Relaxed structures from a DFT study of an O vacancy near the interface of amorphous Y2O3 on amorphous SiO2

They can include metastable forms and reference structures, such as a clean host or a free molecule. Learned potentials proposed many of the starting structures, and made any amorphous part.

A periodic cell (O259Si70Y80, charge +2), relaxed in HSE06:
409
Lattice="11 11 0 -11 11 0 0 0 24.2653" pbc="T T T"
Y -9.81 11.91 -0.001
Si 1.211 16.884 0.124
Si 1.272 5.871 0.156
Y -1.901 6.699 0.441
Y -3.675 9.643 0.445
O -0.273 16.299 0.447
O -0.183 5.261 0.548
Y 7.254 9.636 0.504
O -0.572 13.287 0.529
Y -1.99 17.695 0.461
O -0.61 2.238 0.556
O -3.989 7.548 0.581
Si -6.723 11.884 0.614
O 1.301 7.415 0.689
Si 4.255 11.886 0.651
O 1.283 18.41 0.688
O 6.907 7.529 0.765
O 2.45 5.168 1.028
O 8.683 11.244 1.026
O -5.283 11.302 0.979
O -2.264 11.264 1.027
O 2.303 16.11 1.04
Y -5.801 6.701 1.121
O 5.639 11.24 1.11
Y 5.066 6.617 1.179
O 5.539 15.59 1.204
O -5.464 15.533 1.284
O -1.845 8.584 1.496
O -1.888 19.581 1.459
O -7.185 8.31 1.719
O 3.832 8.355 1.712
O 7.935 14.062 1.687
O -7.683 12.538 1.782
O 3.259 12.582 1.756
O -2.985 14.098 1.816
O -10.237 11.005 1.916
O 0.778 11.082 1.897
Y 3.768 14.739 2.034
Y -7.237 14.703 2.125
Y -0.835 14.97 2.169
Y -0.951 3.936 2.259
O -2.373 5.832 2.341
O -2.294 16.859 2.455
O -4.227 9.61 2.556
Y -3.898 12.041 2.634
O 6.854 9.685 2.664
Y 7.116 12.098 2.653
Y 2.045 7.075 2.828
Y -0.868 10.021 2.797
Y 2.128 17.994 2.766
Y -0.896 20.961 2.793
Y 7.544 7.724 3.129
O -5.402 13.651 3.146
O 5.535 13.688 3.093
Y -4.073 4.433 3.189
Y -3.349 7.755 3.154
O 5.879 6.358 3.331
O -5.112 6.466 3.276
Y -4.03 15.409 3.318
Y -9.168 12.04 3.457
Y 1.817 12.084 3.471
O 0.448 2.826 3.553
Y 4.746 9.471 3.622
O 0.365 13.814 3.577
O 3.33 16.158 3.643
O 0.54 16.596 3.623
O 3.275 5.175 3.658
O 0.718 8.64 3.743
Y -6.221 9.367 3.7
O 0.624 19.44 3.731
O 0.509 5.758 3.836
O -2.164 11.562 3.936
O 8.855 11.474 3.961
O -2.221 3.782 4.34
O 3.258 10.762 4.443
O -5.013 11.277 4.448
O -7.699 7.858 4.504
O 3.349 7.927 4.458
O -1.991 8.821 4.479
O -7.804 10.642 4.468
O 6.026 11.394 4.493
O -2.033 19.615 4.517
Y -0.632 17.981 4.702
O -2.229 15.113 4.794
O -8.084 13.492 4.871
O 2.895 13.54 4.882
Y 1.647 4.324 5.033
Y -0.578 7.236 4.976
Y 1.687 15.341 5.042
Y -1.059 2.034 5.097
Y -1.067 13.076 5.135
Y 4.513 6.179 5.16
O -4.712 8.4 5.243
O 6.212 8.423 5.199
O -10.411 11.294 5.232
Y -5.977 13.085 5.177
Y 5.034 13.199 5.161
Y 4.591 17.158 5.166
Y 7.563 10.227 5.349
O 0.598 11.391 5.304
Y -9.158 9.27 5.407
Y -3.411 10.324 5.436
O -5.135 15.209 5.439
O 6.007 15.298 5.364
Y 1.95 9.357 5.452
O -1.865 6.265 6.398
O 0.48 2.958 6.546
Y -3.059 4.452 6.509
O 2.898 5.484 6.513
O -2.907 12.835 6.459
O 3.017 16.376 6.535
O 0.637 7.918 6.645
O 8.32 13.175 6.63
O 0.458 14.035 6.551
O 0.418 18.306 6.555
Y -8.921 12.366 6.724
Y -3.359 15.125 6.702
Y 2.071 12.455 6.752
O -6.748 12.403 7.177
O 4.279 12.501 7.174
Y 6.21 8.103 7.426
O -6.844 8.166 7.412
O 4.052 8.254 7.381
O 6.702 10.425 7.426
Y -4.634 7.984 7.465
O -8.961 10.276 7.454
O -4.468 10.401 7.464
O 2.094 10.409 7.533
O -4.129 17.068 7.785
O -4.347 5.859 7.939
Y 2.267 7.029 7.978
Y 2.362 17.931 7.966
Y 0.005 9.987 8.332
Y -1.075 6.736 8.372
O -2.078 8.909 8.386
Y -6.686 10.237 8.388
Y 4.232 10.342 8.444
Y -3.461 12.125 8.411
Y 7.648 12.205 8.404
O -1.846 15.674 8.423
O -1.894 19.907 8.446
Y -0.873 17.841 8.518
Y 0.025 21.125 8.46
Y -0.123 3.25 8.63
O -1.953 4.486 8.595
O -4.432 14.194 8.647
O 0.789 5.343 8.718
Y -0.065 14.302 8.654
Y -6.701 13.839 8.814
Y 4.259 13.894 8.835
O 0.914 16.337 8.81
O -1.195 12.226 8.925
O -8.869 13.066 8.932
O 2.076 13.212 8.934
O -1.108 1.148 8.994
O 0.714 19.198 9.111
O 0.524 8.14 9.205
O 6.477 13.906 9.323
O -5.136 8.714 9.531
O 5.793 8.813 9.499
Y -3.76 16.062 9.728
Y -3.771 4.943 9.809
O -6.208 12.126 9.938
O 4.55 12.098 9.932
O -2.418 6.864 10.325
O 2.724 7.035 10.287
Y -3.18 9.071 10.318
Y 7.784 9.123 10.269
O 0.661 10.679 10.33
O -2.454 17.907 10.325
O 2.794 18.004 10.293
O -7.734 9.782 10.358
O 3.181 9.773 10.362
O -10.283 10.661 10.448
O 3.545 4.187 10.501
O -3.307 11.247 10.497
O 7.712 11.273 10.475
O 3.627 15.144 10.622
Y 1.578 5.255 10.694
Y 1.675 16.218 10.781
O 0.166 3.419 10.908
O 5.477 6.014 10.909
Y -8.433 11.829 10.871
Y 2.507 11.837 10.877
O 0.154 14.453 10.949
O -5.477 5.961 11.092
Y 4.531 8.095 11.141
Y 1.281 8.647 11.117
Y -1.136 11.767 11.081
Y 1.391 19.63 11.105
Y -6.4 8.035 11.165
Y 9.856 11.766 11.171
O -0.071 17.553 11.353
O -0.057 6.531 11.51
Y 6.122 12.581 11.509
Si 4.66 4.761 11.555
O -1.262 9.491 11.636
O -1.305 20.478 11.599
Si -1.64 6.408 11.688
Y -4.838 12.435 11.676
O -5.248 14.59 11.694
Si 4.669 15.744 11.747
Si -1.64 17.421 11.656
O -2.292 15.917 11.792
O -2.282 4.91 11.86
O -2.726 13.311 12.037
O 8.285 13.31 12.071
O 5.666 14.586 12.167
O 0.878 1.491 12.407
O 6.427 9.043 12.352
O -4.595 9.091 12.398
O 0.764 12.471 12.413
Si 0.493 3.033 12.46
Si 0.427 14.025 12.5
O 4.095 11.949 12.578
O -6.885 11.956 12.63
O -7.923 8.418 12.812
O 3.056 8.431 12.809
Si -2.337 14.635 12.845
Si -2.289 3.615 12.891
O 1.662 4.099 12.892
O 3.795 5.361 12.875
O -2.122 7.367 12.922
O 3.661 16.441 12.908
O -2.05 18.331 12.942
O 1.627 15.033 12.984
Si -1.476 8.855 13.102
Si -1.471 19.853 13.074
O -0.772 3.365 13.402
O -0.842 14.414 13.423
O 0.009 8.666 13.734
O 0.031 19.716 13.694
Si 2.463 5.196 13.809
Si -4.122 9.709 13.813
Si 6.876 9.707 13.758
O 8.518 9.843 13.848
O 6.23 11.249 13.812
O -2.485 9.854 13.874
O -4.785 11.255 13.892
Si 2.371 16.2 13.863
O 1.44 6.459 13.983
Si 4.58 11.488 14.024
O -3.302 15.064 14.043
O 1.312 17.441 13.959
O -3.168 4.054 14.143
Si -6.449 11.475 14.092
Si -7.55 8.599 14.36
Si 3.44 8.633 14.351
O -6.933 10.053 14.607
O 4.093 10.071 14.571
Si 0.864 7.761 14.798
Si 0.823 18.776 14.778
O -6.538 7.456 14.931
O 4.429 7.472 14.931
O 6.554 8.88 15.112
O -4.166 6.274 15.221
O -4.44 8.882 15.162
O -6.892 12.537 15.212
O 4.155 12.538 15.17
O -4.217 17.267 15.182
O 2.72 4.713 15.31
O 2.115 8.624 15.279
O 2.121 19.553 15.278
Si -3.68 15.778 15.435
O 2.68 15.794 15.373
Si -3.634 4.782 15.491
Si -5.099 7.499 15.687
Si 5.883 7.514 15.659
O 0.108 4.217 15.927
O 0.106 15.201 15.949
O -0.02 7.486 16.105
O -4.872 14.91 16.07
O 6.14 14.927 16.076
O -0.082 18.553 16.079
Si 1.659 4.161 16.409
O 2.009 13.572 16.443
Si 1.652 15.127 16.437
O -2.392 15.787 16.421
O 1.989 2.602 16.523
O -2.382 4.789 16.527
Si -7.647 12.771 16.627
Si 3.381 12.751 16.573
O -1.592 2.281 16.847
O -1.617 13.292 16.843
Si -1.135 3.829 16.902
Si -1.168 14.84 16.884
O -5.235 7.461 17.315
O 5.78 7.471 17.289
O -8.145 11.415 17.328
O 2.889 11.399 17.29
O -4.113 12.678 17.32
O 6.898 12.69 17.324
Si -5.059 14.011 17.385
Si 5.937 14.014 17.376
O -6.611 13.636 17.507
O 4.387 13.628 17.476
Si -0.418 7.883 17.625
O -1.911 8.486 17.595
Si -0.422 18.914 17.622
O -1.92 19.498 17.642
O 1.748 5.008 17.791
Si -2.593 12.551 17.906
Si 8.416 12.566 17.914
O 1.731 15.905 17.854
O -6.827 9.342 17.987
O 4.17 9.32 18
O -4.199 9.69 18.102
O 6.792 9.701 18.114
O -2.048 11.058 18.117
O 8.942 11.072 18.172
O -0.591 4.037 18.423
Si -5.425 8.679 18.377
Si 5.581 8.667 18.373
O 0.521 8.939 18.417
O -0.687 15.081 18.422
O 0.531 19.963 18.409
O -0.358 6.55 18.496
Si -2.647 9.615 18.477
Si 8.337 9.627 18.517
O -0.313 17.568 18.463
Si -7.563 10.635 18.601
Si 3.443 10.631 18.582
O -4.593 14.86 18.684
O 6.369 14.867 18.684
Si 0.461 5.2 18.789
Si 0.425 16.186 18.799
O -6.517 11.638 19.302
O 4.485 11.633 19.293
O 8.404 13.337 19.341
O -2.607 13.283 19.354
O -8.615 10.143 19.714
O 2.372 10.154 19.686
Si 1.087 9.214 19.915
Si -3.805 14.195 19.939
Si 7.184 14.22 19.926
Si 1.092 20.204 19.915
O -5.407 8.449 19.985
O 5.615 8.408 19.979
O -2.486 9.234 20.053
O 8.478 9.223 20.09
O 0.93 5.23 20.318
O 0.886 16.221 20.331
O 1.361 7.827 20.726
Si -6.006 12.139 20.74
Si 5.039 12.11 20.723
O -4.855 13.263 20.725
O 6.163 13.26 20.715
O 1.389 18.806 20.695
O 0.049 10.072 20.825
O 0.04 21.036 20.832
O -3.27 4.377 20.884
O -3.234 15.337 20.904
O 3.305 6.097 21.025
O 3.3 17.034 21.043
Si 1.719 6.312 21.225
Si 1.715 17.293 21.213
O -2.613 6.895 21.335
O 5.737 10.806 21.339
Si -5.516 9.216 21.437
Si 5.495 9.201 21.417
O -5.364 10.832 21.403
O -2.608 17.858 21.37
Si -2.678 8.498 21.456
Si 8.306 8.464 21.484
O -7.246 12.792 21.532
O 5.883 6.046 21.624
O 3.808 12.728 21.556
O -5.114 6.093 21.695
Si -3.561 5.658 21.814
Si -3.573 16.62 21.815
Si 4.383 5.8 22.192
O -4.059 8.911 22.215
O 4.2 8.884 22.213
Si 4.38 16.774 22.221
O -6.762 8.808 22.271
O 6.914 8.842 22.254
Si -0.297 10.033 22.408
Si -0.311 21.005 22.416
O -6.654 15.198 22.523
O 4.432 15.155 22.509
O -1.542 8.943 22.561
O -1.55 19.911 22.576
O 1.344 6.044 22.772
Si 3.679 13.744 22.807
Si -7.378 13.776 22.812
O 1.318 17.063 22.755
O 10.182 11.425 23.046
O -0.801 11.457 23.034
O -3.177 5.261 23.327
O 1.011 9.778 23.264
O 8.013 12.863 23.339
O 1.007 20.761 23.264
O -2.963 12.909 23.38
O 2.243 13.71 23.432
O -3.266 16.256 23.359
O 2.194 2.692 23.456
O 4.077 6.642 23.512
O 4.008 17.564 23.556
Y -8.133 8.711 23.929
Y 2.878 8.727 23.912
O -6.283 13.217 23.958
O 4.753 13.187 23.982
O -7.714 10.895 24.125
O 3.289 10.902 24.127
Y 6.824 14.425 24.1
Si -1.718 12.338 24.17
Si 9.243 12.313 24.168
Y -4.186 14.407 24.195
Y 1.224 11.933 24.253

A periodic cell (O259Si70Y80, charge +1, net moment 1 μB), relaxed in HSE06:
409
Lattice="11 11 0 -11 11 0 0 0 24.2653" pbc="T T T"
Y -9.807 11.928 0.015
Si 1.248 5.88 0.155
Si 1.209 16.88 0.16
Y -1.937 6.693 0.437
Y -1.987 17.678 0.447
O -0.212 5.277 0.535
Y -3.7 9.64 0.454
Y 7.272 9.628 0.515
O -0.597 13.286 0.534
O -0.263 16.284 0.51
O -0.61 2.258 0.555
O -4.027 7.543 0.601
Si -6.739 11.888 0.613
Si 4.258 11.884 0.644
O 1.296 7.422 0.687
O 6.92 7.532 0.727
O 1.276 18.415 0.704
O 2.409 5.16 1.032
O -5.311 11.297 1.01
O -2.285 11.261 0.999
O 8.692 11.252 1.023
Y -5.84 6.694 1.149
O 5.64 11.238 1.112
O 2.327 16.129 1.059
Y 5.09 6.633 1.174
O 5.52 15.584 1.217
O -5.492 15.536 1.256
O -1.862 8.581 1.47
O -1.874 19.565 1.462
O -3.067 3.07 1.693
O -7.192 8.335 1.716
O 3.83 8.356 1.704
O -7.723 12.559 1.75
O 3.266 12.593 1.743
O -3.045 14.062 1.75
O -10.232 11.042 1.924
O 0.783 11.088 1.895
Y -7.259 14.715 2.121
Y 3.752 14.746 2.075
Y -0.926 14.954 2.232
Y -0.944 3.956 2.274
O -2.381 5.838 2.345
O -2.372 16.808 2.377
O -4.213 9.621 2.566
Y -3.888 12.055 2.637
Y 7.123 12.101 2.65
O 6.867 9.66 2.661
Y 2.061 7.069 2.821
Y -0.859 10 2.774
Y 2.093 18.043 2.809
Y -0.888 20.973 2.787
Y 7.593 7.702 3.149
O -5.449 13.645 3.131
O 5.541 13.689 3.1
Y -4.074 4.436 3.2
Y -3.359 7.753 3.156
O 5.872 6.39 3.313
O -5.116 6.46 3.288
Y -4.073 15.396 3.271
Y -9.16 12.057 3.477
Y 1.839 12.089 3.463
O 0.45 2.838 3.56
Y 4.769 9.454 3.621
O 0.414 13.846 3.562
O 3.287 5.191 3.659
O 0.723 8.628 3.724
Y -6.203 9.405 3.691
O 3.304 16.185 3.656
O 0.507 5.749 3.812
O 0.504 16.711 3.772
O 0.683 19.558 3.754
O -2.138 11.526 3.914
O 8.861 11.504 3.957
O -2.214 3.806 4.349
O 3.276 10.757 4.424
O -7.657 7.899 4.492
O 3.358 7.93 4.46
O -1.976 8.804 4.462
O -7.731 10.72 4.469
O -4.965 11.307 4.467
O 6.032 11.389 4.478
O -1.992 19.702 4.475
O -2.273 14.865 4.56
O -8.082 13.524 4.885
O 2.918 13.546 4.878
Y -0.565 18.16 4.9
Y 1.657 4.344 5.039
Y -0.57 7.225 4.965
Y 1.664 15.344 5.042
Y -1.051 2.05 5.107
Y -1.053 13.04 5.106
Y 4.541 6.198 5.17
O -4.691 8.417 5.239
O 6.247 8.418 5.205
Y -5.973 13.1 5.178
Y 5.052 13.197 5.168
Y 4.568 17.173 5.172
Y 7.568 10.239 5.347
O -10.375 11.34 5.285
O 0.635 11.373 5.285
Y -9.081 9.325 5.447
Y 1.946 9.364 5.429
Y -3.384 10.311 5.433
O -5.09 15.232 5.43
O 6 15.305 5.372
O -1.863 6.279 6.4
O 0.476 3.002 6.548
Y -3.061 4.466 6.512
O 2.919 5.49 6.514
O -2.811 12.867 6.492
O 0.462 14.014 6.545
O 2.967 16.435 6.529
O 0.66 7.899 6.628
O 8.305 13.188 6.622
Y -3.263 15.194 6.636
O 0.625 18.721 6.604
Y 2.093 12.452 6.747
Y -8.914 12.414 6.757
O -6.734 12.433 7.186
O 4.292 12.511 7.173
Y 6.312 8.07 7.441
O -6.84 8.202 7.4
O 4.125 8.226 7.392
O 6.671 10.455 7.412
Y -4.645 7.995 7.459
O -8.899 10.34 7.513
O -4.437 10.415 7.465
O 2.125 10.399 7.519
O -4.356 5.869 7.938
O -4.184 17.014 7.867
Y 2.305 7.041 7.968
Y 2.346 18 7.975
Y 0.031 10.002 8.343
Y -1.05 6.75 8.364
O -2.039 8.925 8.389
Y -6.667 10.276 8.392
Y 4.291 10.323 8.412
Y -3.421 12.152 8.402
Y 7.657 12.198 8.396
O -1.968 19.89 8.418
Y 0.037 21.049 8.402
O -1.871 15.594 8.504
Y -0.968 17.798 8.456
Y -0.123 3.261 8.626
O -1.949 4.503 8.593
O -4.422 14.17 8.648
Y -0.068 14.285 8.645
O 0.802 5.352 8.712
Y -6.671 13.869 8.816
Y 4.276 13.891 8.841
O 0.867 16.363 8.767
O -1.15 12.198 8.94
O -8.862 13.134 8.945
O 2.095 13.208 8.933
O -1.095 1.137 8.951
O 0.557 8.146 9.194
O 0.621 19.161 9.188
O 6.497 13.909 9.326
O -5.128 8.72 9.529
O 5.843 8.81 9.503
Y -3.751 16.006 9.747
Y -3.766 4.957 9.807
O -6.221 12.136 9.944
O 4.58 12.091 9.922
O -2.403 6.875 10.321
O 2.746 7.027 10.287
Y -3.168 9.084 10.3
Y 7.815 9.104 10.297
O 3.212 9.761 10.341
O 0.687 10.668 10.346
O -2.397 17.884 10.33
O 2.783 18.024 10.295
O -7.726 9.787 10.364
O -10.275 10.666 10.399
O 3.572 4.202 10.517
O -3.292 11.258 10.494
O 7.737 11.262 10.471
O 3.621 15.162 10.614
Y 1.596 5.246 10.678
Y 1.656 16.234 10.739
Y -8.431 11.835 10.847
O 0.161 3.421 10.907
Y 2.536 11.823 10.859
O 0.159 14.451 10.94
O 5.503 6.024 10.961
O -5.477 5.974 11.086
Y 4.559 8.096 11.128
Y 1.312 8.637 11.109
Y -1.115 11.766 11.089
Y 9.885 11.763 11.127
Y 1.363 19.642 11.121
Y -6.409 8.053 11.159
O -0.04 6.531 11.501
Y 6.147 12.583 11.496
O -0.03 17.528 11.469
Si 4.681 4.767 11.579
O -1.261 9.496 11.636
O -1.261 20.485 11.619
Si -1.623 6.413 11.679
Y -4.829 12.433 11.667
O -5.229 14.589 11.704
Si 4.669 15.754 11.738
Si -1.611 17.41 11.682
O -2.278 15.917 11.836
O -2.27 4.916 11.855
O -2.714 13.305 12.049
O 8.302 13.314 12.056
O 5.669 14.59 12.143
O 0.883 1.489 12.394
O -4.587 9.099 12.396
O 6.432 9.058 12.364
O 0.805 12.479 12.402
Si 0.496 3.031 12.454
Si 0.452 14.03 12.487
O 4.119 11.941 12.567
O -6.877 11.956 12.63
O -7.923 8.42 12.823
O 3.076 8.424 12.804
Si -2.277 3.616 12.879
O 1.669 4.093 12.889
O 3.811 5.345 12.904
O -2.103 7.364 12.922
Si -2.315 14.622 12.863
O 3.686 16.443 12.923
O -2.065 18.35 12.939
O 1.636 15.057 12.965
Si -1.467 8.856 13.1
Si -1.461 19.859 13.09
O -0.764 3.367 13.403
O -0.816 14.387 13.426
O 0.021 8.67 13.73
O 0.028 19.712 13.733
Si 2.466 5.188 13.812
Si -4.115 9.71 13.813
Si 6.885 9.717 13.769
O 6.241 11.258 13.835
O -2.476 9.849 13.882
O 8.525 9.854 13.855
O -4.775 11.258 13.898
Si 2.387 16.203 13.863
O 1.446 6.455 13.982
Si 4.587 11.488 14.02
O 1.342 17.448 14.002
O -3.163 4.05 14.132
Si -6.441 11.474 14.089
O -3.272 15.037 14.076
Si 3.456 8.629 14.345
Si -7.548 8.604 14.367
O -6.915 10.051 14.611
O 4.106 10.068 14.566
Si 0.875 7.761 14.79
Si 0.837 18.779 14.806
O -6.544 7.456 14.945
O 4.443 7.47 14.933
O 6.569 8.88 15.12
O -4.172 6.268 15.213
O -4.435 8.876 15.158
O -6.893 12.53 15.215
O 4.128 12.536 15.157
O -4.203 17.264 15.182
O 2.714 4.708 15.317
O 2.129 8.62 15.272
O 2.127 19.578 15.294
Si -3.674 15.773 15.447
O 2.687 15.764 15.369
Si -3.636 4.776 15.476
Si -5.098 7.496 15.685
Si 5.897 7.512 15.658
O 0.104 4.217 15.929
O 0.101 15.208 15.954
O -0.012 7.493 16.099
O -4.881 14.915 16.072
O 6.138 14.917 16.059
O -0.061 18.542 16.11
Si 1.654 4.152 16.411
Si 1.649 15.128 16.439
O 1.98 2.591 16.519
O -2.389 4.787 16.52
O 1.992 13.569 16.465
O -2.399 15.787 16.451
Si 3.367 12.748 16.566
Si -7.654 12.762 16.625
O -1.595 2.282 16.838
O -1.618 13.291 16.844
Si -1.142 3.831 16.898
Si -1.168 14.839 16.894
O -5.226 7.456 17.315
O 5.79 7.468 17.29
O -8.152 11.409 17.335
O 2.882 11.393 17.284
O -4.118 12.679 17.314
O 6.896 12.685 17.314
Si -5.069 14.01 17.381
Si 5.933 14.008 17.362
O -6.621 13.632 17.504
O 4.383 13.622 17.461
Si -0.414 7.887 17.619
O -1.907 8.49 17.589
Si -0.418 18.907 17.645
O -1.913 19.498 17.65
O 1.743 4.992 17.797
Si -2.599 12.552 17.902
Si 8.413 12.566 17.905
O 1.727 15.917 17.853
O -6.827 9.336 17.977
O 4.176 9.321 17.985
O -4.2 9.689 18.095
O 6.797 9.702 18.108
O -2.053 11.06 18.116
O 8.945 11.075 18.164
O -0.605 4.04 18.421
Si -5.424 8.676 18.373
Si 5.585 8.669 18.368
O 0.523 8.942 18.413
O -0.676 15.069 18.43
O 0.535 19.953 18.432
O -0.356 6.552 18.485
Si -2.649 9.615 18.473
Si 8.34 9.632 18.516
O -0.327 17.561 18.489
Si -7.561 10.625 18.601
Si 3.444 10.627 18.574
O -4.609 14.857 18.681
O 6.36 14.863 18.669
Si 0.453 5.198 18.788
Si 0.426 16.182 18.811
O -6.508 11.626 19.295
O 4.485 11.633 19.281
O -2.615 13.287 19.349
O 8.4 13.343 19.328
O -8.604 10.127 19.722
O 2.38 10.145 19.681
Si 1.089 9.214 19.913
Si -3.814 14.199 19.935
Si 7.178 14.222 19.914
Si 1.098 20.198 19.938
O 5.609 8.419 19.974
O -5.41 8.452 19.981
O -2.491 9.231 20.047
O 8.478 9.24 20.091
O 0.916 5.23 20.318
O 0.882 16.214 20.344
O 1.356 7.823 20.719
Si -6.005 12.135 20.735
Si 5.027 12.118 20.714
O -4.856 13.263 20.724
O 6.164 13.255 20.702
O 1.381 18.8 20.723
O 0.053 10.077 20.819
O 0.05 21.043 20.845
O -3.279 4.385 20.864
O -3.243 15.355 20.881
O 3.293 6.085 21.027
O 3.284 17.022 21.059
Si 1.708 6.31 21.227
Si 1.702 17.283 21.241
O -2.617 6.894 21.337
O 5.704 10.813 21.346
Si -5.522 9.214 21.436
Si 5.481 9.205 21.417
O -5.361 10.831 21.401
O -2.618 17.874 21.362
Si -2.682 8.499 21.454
Si 8.299 8.479 21.484
O -7.252 12.791 21.511
O 3.795 12.757 21.529
O 5.873 6.058 21.62
O -5.125 6.101 21.673
Si -3.575 5.659 21.803
Si -3.582 16.631 21.804
Si 4.375 5.797 22.194
O -4.065 8.905 22.213
O 4.188 8.869 22.207
O 6.905 8.857 22.246
Si 4.38 16.778 22.226
O -6.774 8.813 22.262
Si -0.299 10.042 22.404
Si -0.314 21.017 22.428
O -1.543 8.95 22.549
O -6.642 15.19 22.511
O 4.445 15.16 22.522
O -1.561 19.929 22.576
O 1.326 6.049 22.77
Si 3.682 13.75 22.803
Si -7.38 13.771 22.796
O 1.299 17.049 22.781
O 10.183 11.443 23.044
O -0.802 11.468 23.022
O -3.205 5.259 23.317
O 1.007 9.785 23.262
O -2.969 12.911 23.339
O 8.013 12.88 23.342
O -3.267 16.253 23.339
O 0.994 20.764 23.285
O 2.189 2.702 23.429
O 2.245 13.718 23.427
O 4.061 6.63 23.517
O 4.011 17.576 23.555
Y -8.14 8.714 23.937
Y 2.872 8.73 23.918
O -6.286 13.199 23.935
O 4.762 13.168 23.956
O -7.72 10.895 24.115
O 3.284 10.904 24.123
Y 6.808 14.427 24.115
Si -1.737 12.345 24.154
Si 9.245 12.33 24.169
Y -4.209 14.4 24.161
Y 1.212 11.951 24.257
